Calculated properties

the gas-phase NbF5 + Zn(C2H5)2 ligand-exchange product complex before dissociation into Nb(C2H5)F4 and Zn(C2H5)F (singlet) was studied in ωB97X-D3(BJ), where its Nb-F distance (bond that the reaction breaks) equals 2.04 Å, its Nb-F Mayer bond order (bond that the reaction breaks) equals 0.52, its Zn-C distance (bond that the reaction breaks) equals 4.05 Å, its Zn-C Mayer bond order (bond that the reaction breaks) equals 0.00, its Nb-C distance (bond that the reaction forms) equals 2.12 Å and its Nb-C Mayer bond order (bond that the reaction forms) equals 1.13. Within optB88-vdW//rev-vdW-DF2, the elementary step cyclo[CH2CH2CH2CH2CH2CH2]* ⟶ cyclo[CH2CH2CH2CH2CH2CH]* + H* on the Si-terminated (111) facet of TiSi2 in the C54 structure (remark: not checked against measurements) is found to have a reaction energy (each species adsorbed separately) of 0.17 eV.